Calculated properties

Formula; Symmetry; Method; Remark; Result
tetragonal Heusler SnFeRh2; -; r2SCAN+rVV10; -; "μ_spin(Rh) 0.43 μB; μ_spin(Fe) 3.37 μB"
pyrite-type rhodium diselenide; -; PBEsol; -; μ_spin(Rh) 0.00 μB
CsCl-type RhHo; -; PBE+D3; 4f moments left out; μ_spin(Rh) 0.00 μB
Rh2Si; Pnma; BEEF-vdW; -; μ_spin(Rh) 0.00 μB
CsCl-type RhY; -; revPBE+D3; -; μ_spin(Rh) 0.00 μB
HfRh; Pm-3m; vdW-DF3-opt2; -; μ_spin(Rh) 0.00 μB
Heusler MnRh2Ge; -; LDA; -; "μ_spin(Rh) 0.00 μB; μ_spin(Mn) 3.24 μB"
L21 SnMnRh2; -; PBE0; -; "μ_spin(Rh) 0.50 μB; μ_spin(Mn) 4.22 μB"